Simulation summary

Task: estimate the HSE06 on r²SCAN geometries result for a Zn atom (bonded to 4 O; 3.59 Å from the defect) at an O vacancy holding one H (charge +1; as H on metal; the missing O was bonded to 2 Ga and 1 Zn; nearest metals Ga at 1.8 Å, Zn at 2.0 Å, Ga at 3.1 Å, Ga at 3.5 Å and Zn at 3.6 Å) in gallium zinc oxide (amorphous, 1 Ga per 1 Zn) (remark: such values missed their lab check; a learned potential made the glass).
Answer: ⁶⁷Zn quadrupolar coupling constant C_Q 22.8 MHz

Task: estimate the LAK on r²SCAN geometries result for a Zn atom (bonded to 4 O at 1.92 to 2.10 Å) in a-InGaZnO (In:Ga:Zn = 1:1:4) (quenched sample no. 5, free of defects) (remark: such values missed their lab check; a learned potential made the glass).
Answer: ⁶⁷Zn quadrupolar coupling constant C_Q 23.5 MHz

Task: estimate the HSE06 on r²SCAN geometries result for a Zn atom (bonded to 3 O; 3.58 Å from the defect) at an O vacancy holding one H (charge +1; as H on metal; the missing O was bonded to 1 In and 2 Zn; nearest metals Zn at 1.8 Å, In at 2.1 Å, Zn at 2.4 Å, Zn at 3.4 Å and Zn at 3.5 Å) in indium zinc oxide (amorphous, 1 In per 1 Zn) (remark: such values missed their lab check; a learned potential made the glass; the structure isn't a minimum in HSE06).
Answer: ⁶⁷Zn quadrupolar coupling constant C_Q 51.3 MHz

Q: What does DFT (r2SCAN) give for a Zn atom (bonded to 5 O; 3.98 Å from the defect) at an O vacancy holding two H (charge 0; as two H on metals; the missing O was bonded to 4 Zn; nearest metals Zn at 1.9 Å, Zn at 1.9 Å, Zn at 1.9 Å, Zn at 2.2 Å and Ga at 3.5 Å) in a-InGaZnO (In:Ga:Zn = 5:1:6) (remark: such values missed their lab check; a learned potential made the glass; the sign means little, as η is near 1)?
A: The ⁶⁷Zn quadrupolar coupling constant C_Q is -19.0 MHz and the electric-field-gradient (EFG) asymmetry η is 1.

Task: estimate the LAK on r²SCAN geometries result for a Zn atom (bonded to 3 O and 1 H; to 4 O without the defect; 2.13 Å from the defect) at an O vacancy with one H 2.7 Å away (charge -1; as H on metal; the missing O was bonded to 1 In, 1 Ga and 1 Zn; the metals nearest to the vacant site are Zn at 1.8 Å, In at 1.8 Å, In at 2.8 Å, In at 2.9 Å and Ga at 3.1 Å) in a-InGaZnO (In:Ga:Zn = 4:2:3) (remark: such values missed their lab check; a learned potential made the glass; metals trap two of the electrons, and in HSE06 such forms are almost never as stable as charge +1).
Answer: ⁶⁷Zn quadrupolar coupling constant C_Q -46.6 MHz

Q: What does r²SCAN with semicore states give for a Zn atom (bonded to 5 O at 2.01 to 2.11 Å) in a-InGaZnO (In:Ga:Zn = 3:2:1) (quenched sample no. 7, free of defects) (remark: such values missed their lab check; a learned potential made the glass)?
A: The ⁶⁷Zn quadrupolar coupling constant C_Q is 19.0 MHz.

Task: estimate the HSE06 on r²SCAN geometries result for a Zn atom (bonded to 4 O; 2.52 Å from the defect) at an O vacancy holding two H (charge +2; as one H on metal and a hydroxyl; the missing O was bonded to 2 In and 2 Zn; nearest metals Zn at 1.9 Å, In at 2.2 Å, In at 2.5 Å, Zn at 2.6 Å and Ga at 3.3 Å) in a-InGaZnO (In:Ga:Zn = 1:1:2) (remark: such values missed their lab check; a learned potential made the glass).
Answer: ⁶⁷Zn quadrupolar coupling constant C_Q 19.3 MHz

Q: What does DFT (r2SCAN) give for a Zn atom (bonded to 4 O; 3.93 Å from the defect) at interstitial H (charge +1; as a hydroxyl; nearest metals In at 2.5 Å, In at 2.5 Å, In at 2.8 Å, In at 3.0 Å and In at 3.3 Å) in a-InGaZnO (In:Ga:Zn = 4:1:1) (remark: such values missed their lab check; a learned potential made the glass)?
A: The ⁶⁷Zn quadrupolar coupling constant C_Q is 24.4 MHz and the electric-field-gradient (EFG) asymmetry η is 0.76.

Q: What does LAK on r²SCAN geometries give for a Zn atom (bonded to 4 O at 1.96 to 2.08 Å) in amorphous In-Ga-Zn oxide (In:Ga:Zn = 2:3:1) (defect-free, quenched sample 6) (remark: such values missed their lab check; a learned potential made the glass)?
A: The ⁶⁷Zn quadrupolar coupling constant C_Q is -19.4 MHz.

Q: What does LAK on r²SCAN geometries give for a Zn atom (bonded to 5 O at 1.93 to 2.30 Å) in a-InGaZnO (In:Ga:Zn = 1:2:1) (quenched sample no. 7, free of defects) (remark: such values missed their lab check; a learned potential made the glass)?
A: The ⁶⁷Zn quadrupolar coupling constant C_Q is 21.2 MHz.

Task: estimate the DFT (r2SCAN) result for a Zn atom (bonded to 4 O; 3.40 Å from the defect) at interstitial H (charge -1; as H on metal; nearest metals Zn at 1.7 Å, Ga at 1.7 Å, Ga at 2.7 Å, Zn at 2.8 Å and Zn at 3.1 Å) in gallium zinc oxide (amorphous, 1 Ga per 2 Zn) (remark: such values missed their lab check; a learned potential made the glass; usually not the lowest form at this charge).
Answer: ⁶⁷Zn quadrupolar coupling constant C_Q 21.6 MHz and electric-field-gradient (EFG) asymmetry η 0.45

Task: estimate the LAK on r²SCAN geometries result for a Zn atom (bonded to 4 O; 3.59 Å from the defect) at an O vacancy (charge 0; the missing O was bonded to 3 In and 1 Zn; nearest metals In at 1.2 Å, In at 2.2 Å, In at 2.4 Å, Zn at 2.6 Å and In at 3.6 Å) in amorphous In-Zn oxide (In:Zn = 2:1) (remark: such values missed their lab check; a learned potential made the glass; it may ionize in a larger cell).
Answer: ⁶⁷Zn quadrupolar coupling constant C_Q 22.6 MHz

Task: estimate the HSE06 on r²SCAN geometries result for a Zn atom (bonded to 4 O; 2.76 Å from the defect) at two interstitial H from a split H2 (charge 0; as one H on metal and a hydroxyl; the metals nearest to either H are Ga at 1.6 Å, Ga at 2.4 Å, Ga at 2.5 Å, Zn at 2.8 Å and Ga at 3.0 Å) in gallium zinc oxide (amorphous, 5 Ga per 1 Zn) (remark: such values missed their lab check; a learned potential made the glass; the sign means little, as η is near 1).
Answer: ⁶⁷Zn quadrupolar coupling constant C_Q -12.9 MHz

Q: What does r²SCAN with semicore states give for a Zn atom (bonded to 4 O at 1.87 to 2.08 Å) in amorphous In-Ga-Zn oxide (In:Ga:Zn = 2:1:3) (defect-free, quenched sample 4) (remark: such values missed their lab check; a learned potential made the glass; the sign means little, as η is near 1)?
A: The ⁶⁷Zn quadrupolar coupling constant C_Q is -27.8 MHz.

Q: What does HSE06 on r²SCAN geometries give for a Zn atom (bonded to 4 O and 1 H; to 4 O without the defect; 2.11 Å from the defect) at interstitial H (charge -1; as H on metal; nearest metals Ga at 1.6 Å, Zn at 2.1 Å, Ga at 2.3 Å, Ga at 2.9 Å and Ga at 3.1 Å) in gallium zinc oxide (amorphous, 2 Ga per 1 Zn) (remark: such values missed their lab check; a learned potential made the glass; usually not the lowest form at this charge; includes a lasting rearrangement of the glass)?
A: The ⁶⁷Zn quadrupolar coupling constant C_Q is -24.4 MHz.

Task: estimate the LAK on r²SCAN geometries result for a Zn atom (bonded to 4 O at 1.96 to 2.20 Å) in indium zinc oxide (amorphous, 1 In per 5 Zn) (quenched sample no. 3, free of defects) (remark: such values missed their lab check; a learned potential made the glass).
Answer: ⁶⁷Zn quadrupolar coupling constant C_Q 31.2 MHz

Q: What does HSE06 on r²SCAN geometries give for a Zn atom (with a share of the trapped electrons; neighbours O at 1.93, 1.95 and 2.08 Å; nearest metal Zn at 2.44 Å; 1.69 Å from the defect) at an O vacancy with one H 3.7 Å away (charge -1; as H on metal; the missing O was bonded to 4 Zn; the metals nearest to the vacant site are Zn at 1.3 Å, Zn at 1.7 Å, Zn at 1.7 Å, Zn at 2.8 Å and In at 3.3 Å) in indium zinc oxide (amorphous, 1 In per 3 Zn) (remark: such values missed their lab check; a learned potential made the glass; it may ionize in a larger cell; metals trap two of the electrons, and in HSE06 such forms are almost never as stable as charge +1; includes a lasting rearrangement of the glass; the sign means little, as η is near 1)?
A: The ⁶⁷Zn quadrupolar coupling constant C_Q is 25.6 MHz and the electric-field-gradient (EFG) asymmetry η is 0.92.

Task: estimate the DFT (r2SCAN) result for a Zn atom (bonded to 3 O and 1 H; to 4 O without the defect; 1.82 Å from the defect) at an O vacancy holding one H (charge +1; as H on metal; the missing O was bonded to 4 Zn; nearest metals Zn at 1.8 Å, Zn at 1.8 Å, Zn at 2.0 Å, Zn at 2.4 Å and Zn at 3.1 Å) in amorphous In-Zn oxide (In:Zn = 1:2) (remark: such values missed their lab check; a learned potential made the glass).
Answer: ⁶⁷Zn quadrupolar coupling constant C_Q 21.7 MHz and electric-field-gradient (EFG) asymmetry η 0.44

Q: What does LAK on r²SCAN geometries give for a Zn atom (bonded to 3 O; to 4 O without the defect; 2.71 Å from the defect) at interstitial H (charge +1; as a hydroxyl; nearest metals Zn at 2.5 Å, Zn at 2.6 Å, Zn at 2.6 Å, Zn at 2.7 Å and Zn at 2.7 Å) in gallium zinc oxide (amorphous, 1 Ga per 5 Zn) (remark: such values missed their lab check; a learned potential made the glass; includes a lasting rearrangement of the glass)?
A: The ⁶⁷Zn quadrupolar coupling constant C_Q is 50.1 MHz.

Task: estimate the LAK on r²SCAN geometries result for a Zn atom (bonded to 4 O and 1 H; to 4 O without the defect; 2.02 Å from the defect) at an O vacancy holding one H (charge -1; as H on metal; the missing O was bonded to 1 Ga and 3 Zn; nearest metals Ga at 1.8 Å, Zn at 2.0 Å, Zn at 2.0 Å, Zn at 2.6 Å and In at 3.3 Å) in a-InGaZnO (In:Ga:Zn = 1:3:6) (remark: such values missed their lab check; a learned potential made the glass; it may ionize in a larger cell; metals trap two of the electrons, and in HSE06 such forms are almost never as stable as charge +1).
Answer: ⁶⁷Zn quadrupolar coupling constant C_Q 38.3 MHz

Q: What does LAK on r²SCAN geometries give for a Zn atom (bonded to 4 O; 3.53 Å from the defect) at interstitial H (charge -1; as H on metal; nearest metals Ga at 1.7 Å, Zn at 1.8 Å, Ga at 2.8 Å, Ga at 3.0 Å and Ga at 3.1 Å) in amorphous In-Ga-Zn oxide (In:Ga:Zn = 1:4:1) (remark: such values missed their lab check; a learned potential made the glass; usually not the lowest form at this charge)?
A: The ⁶⁷Zn quadrupolar coupling constant C_Q is -25.1 MHz.

Q: What does HSE06 on r²SCAN geometries give for a Zn atom (bonded to 4 O; to 5 O without the defect; 3.70 Å from the defect) at an O vacancy with one H 3.3 Å away (charge -1; as H on metal; the missing O was bonded to 3 In and 1 Zn; the metals nearest to the vacant site are In at 1.7 Å, In at 2.1 Å, In at 2.5 Å, In at 2.7 Å and Zn at 3.7 Å) in a-InGaZnO (In:Ga:Zn = 3:1:2) (remark: such values missed their lab check; a learned potential made the glass; it may ionize in a larger cell; metals trap two of the electrons, and in HSE06 such forms are almost never as stable as charge +1)?
A: The ⁶⁷Zn quadrupolar coupling constant C_Q is -16.9 MHz.

Q: What does r²SCAN with semicore states give for a Zn atom (bonded to 4 O at 1.92 to 2.19 Å) in indium zinc oxide (amorphous, 5 In per 1 Zn) (quenched sample no. 4, free of defects) (remark: such values missed their lab check; a learned potential made the glass)?
A: The ⁶⁷Zn quadrupolar coupling constant C_Q is 42.4 MHz.